formula; case; method; remark; result
amorphous SiO2 with 4.1 OH per nm²; "reaction O-H* + Hf(MeCp)2Me2 → O-Hf(MeCp)2Me* + CH4 (Hf(MeCp)2Me2 = dimethylbis(methylcyclopentadienyl)hafnium) at a full inhibitor layer of acetic acid (bound by AcOH + OH* → C2H3O2* + H2O; 3.4 per nm²), 1.45 nm² cell"; r²SCAN+rVV10; "not checked against measurements; one patch of a glass that a learned potential made; the slab has a lower form"; "transition-state energy (relative to the separated reactants) 0.74 eV; activation barrier (from the adsorbed state) 1.61 eV; shift of the transition-state energy by the inhibitor (inhibited less uninhibited surface, each at its best site) 1.26 eV; reaction energy (from the separated reactants to the separated products) -1.07 eV"
amorphous HfO2 with 6.7 OH per nm²; reaction O-H* + BCl3 → O-BCl2* + HCl, 1.19 nm² cell; r²SCAN+rVV10; "this method missed its lab check on barriers; one patch of a glass that a learned potential made; the products lie above the transition state; the saddle covers only an earlier part of the step"; transition-state energy (relative to the separated reactants) -1.95 eV
bare W(110); "reaction Mo(NtBu)2(NMe2)2 → Mo(NtBu)(NMe2)2* + NtBu* (Mo(NtBu)2(NMe2)2 = bis(tert-butylimido)bis(dimethylamido)molybdenum) at a full inhibitor layer of butylphosphonic acid (bound by BuPO3H2 → PC4H10O3* + ½ H2; 5.4 per nm²), 1.48 nm² cell"; r²SCAN+rVV10; "not checked against measurements; a structure isn't fully relaxed; a surface atom is drawn up, over an unknown barrier; its electronic state is in doubt; the inhibitors move aside, over an unknown barrier; the top may be a constrained point on the way into the layer"; "transition-state energy (relative to the separated reactants) 10.65 eV; shift of the transition-state energy by the inhibitor (inhibited less uninhibited surface, each at its best site) 15.82 eV"
bare ruthenium(0001); "reaction RuCpEt(CO)2 → Ru(C5H5)Et(CO)* + CO* (RuCpEt(CO)2 = dicarbonyl(cyclopentadienyl)(ethyl)ruthenium) at a full inhibitor layer of acetylacetone (enol) (bound by Hacac → C5H7O2* + ½ H2; 2.5 per nm²), less one molecule per cell,, slab cell with a surface area of 1.57 nm²"; rev-vdW-DF2//r²SCAN+rVV10; "not checked against measurements; the top may be a constrained point on the way into the layer"; "transition-state energy (relative to the separated reactants) 0.06 eV; shift of the transition-state energy by the inhibitor (inhibited less uninhibited surface, each at its best site) 2.71 eV"
amorphous Si3N4 with 4.3 NH2 and 4.3 NH per nm²; "reaction [C2H3O2]* + HfI4 → I* + [C2H3O2]HfI3 at a full inhibitor layer of acetic acid (bound by AcOH + NH2* → C2H3O2* + NH3; 4.3 per nm²), 1.16 nm² cell"; optB88-vdW//r²SCAN+rVV10; "not checked against measurements; its edge-sharing tetrahedra may be unusually reactive; one patch of a glass that a learned potential made; the slab has a lower form"; "transition-state energy (relative to the separated reactants) 1.34 eV; activation barrier (from the adsorbed state) 2.67 eV; reaction energy (from the separated reactants to the adsorbed products) 0.15 eV; reaction energy (from the separated reactants to the separated products) 0.39 eV"
bare Cu(111); "reaction [C4H9S]* + Hf(NO3)4 → NO3* + [C4H9S]Hf(NO3)3 at a full inhibitor layer of butanethiol (bound by BuSH → C4H9S* + ½ H2; 6.1 per nm²), 1.48 nm² cell"; r²SCAN+rVV10; "not checked against measurements; a surface atom is drawn up, over an unknown barrier; an inhibitor lifts off the surface, over an unknown barrier; includes a rearrangement of the surface; the top may be a constrained point on the way into the layer"; transition-state energy (relative to the separated reactants) 2.42 eV
a-Al₂O₃ with an OH site density of 7.2 sites/nm²; reaction benzotriazole → C6H4N3* + H* (by N-H scission), slab cell with a surface area of 1.11 nm²; rev-vdW-DF2//r²SCAN+rVV10; "r2SCAN+rVV10 missed its lab check on barriers; a higher saddle may lie on the way; one patch of a glass that a learned potential made; other bonds change too; the slab has a lower form"; transition-state energy (relative to the separated reactants) -0.79 eV
disordered RuO₂/Ru(0001) with 3.8 OH nm⁻², a stand-in for ruthenium's native oxide; reaction O-H* + SiMe2(NMe2)2 → O-SiMe2(NMe2)* + HNMe2 (SiMe2(NMe2)2 = bis(dimethylamino)dimethylsilane), slab cell with a surface area of 1.57 nm²; optB88-vdW//r²SCAN+rVV10; "r2SCAN+rVV10 missed its lab check on barriers; a higher saddle may lie on the way; its electronic state is in doubt; one patch of a glass that a learned potential made"; transition-state energy (relative to the separated reactants) -1.09 eV
clean (100)-oriented TiN surface; "reaction MoO2Cl2 → MoO2Cl* + Cl* at a full inhibitor layer of hexamethyldisilazane (bound by SiMe3(NHSiMe3) → Si2C6H18N* + ½ H2; 1.7 per nm²), less one molecule per cell,, slab cell with a surface area of 1.78 nm²"; optB88-vdW//r²SCAN+rVV10; "not checked against measurements; its electronic state is in doubt"; "transition-state energy (relative to the separated reactants) -3.83 eV; activation barrier (from the adsorbed state) 0.75 eV; shift of the transition-state energy by the inhibitor (inhibited less uninhibited surface, each at its best site) -0.34 eV; reaction energy (from the separated reactants to the adsorbed products) -4.16 eV"
hydrogenated amorphous silicon carbonitride (SiCN:H) with 39% H (modelled as Si36N22C28H54); reaction Si-N + H2S → Si-SH + H-N of one molecule with one Si-N bond, at one 1.81 Å bond picked as typical, with the attacked Si bonded to 1 H, 1 N and 2 C, and the leaving N to 3 Si at angles of 109° and 123° to the bond; r²SCAN+rVV10; "barely checked against measurements; the glass is a bond-switching model; probably about 0.2 eV too low, to judge by coupled cluster on molecules; includes a lasting rearrangement of the glass"; transition-state energy (relative to the free gas and the empty glass) 1.21 eV
bare molybdenum(110); "reaction [C5H7O2]* + Hf(NMe2)4 → NMe2* + [C5H7O2]Hf(NMe2)3* (Hf(NMe2)4 = tetrakis(dimethylamido)hafnium) at a full inhibitor layer of acetylacetone (enol) (bound by Hacac → C5H7O2* + ½ H2; 3.3 per nm²), slab cell with a surface area of 1.54 nm²"; optB88-vdW//r²SCAN+rVV10; "not checked against measurements; a higher saddle may lie on the way; an unconfirmed saddle"; "transition-state energy (relative to the separated reactants) 2.08 eV; activation barrier (from the adsorbed state) 3.02 eV"